Computed values

compound, case, method, remark, shortest distance from the molecule's Ru to an inhibitor's F [Å], height of the precursor's Ru above the undisturbed layer's top heavy atom [Å], net Bader charge of the adsorbed molecule [e]
non-crystalline SiO2 with 4.1 surface OH groups per square nanometer, "RuO4 adsorbed on a full inhibitor layer of CF3COOH (bound by CF3COOH + OH* → C2O2F3* + H2O; 3.4 per nm²), 1.45 nm² surface unit cell", r²SCAN+rVV10, one patch of a glass that a learned potential made; the slab has a lower form, 3.24, -0.6, 0.00